Simulation summary

Formula  Space group  Functional  Result
yellow-phase RbSnI3  Pnma  r2SCAN+rVV10  hole effective mass along b 0.89 m₀; effective mass of holes in the c direction 0.91 m₀; hole effective mass along the a axis 1.1 m₀
Ag2ThF6  Immm  DFT-r2SCAN  hole effective mass along the a axis 3.3 m₀; hole effective mass along b 8.9 m₀